| formula | system | theory | B-I distance (bond that the reaction forms) [Å] | B-I Mayer bond order (bond that the reaction forms) |
|---|---|---|---|---|
| association complex formed by TaH2I3 and BH3 in the gas phase before they exchange ligands to yield TaH3I2 and BH2I | 2S+1 = 1 | ωB97X-D3(BJ) | 3.64 | 0.00 |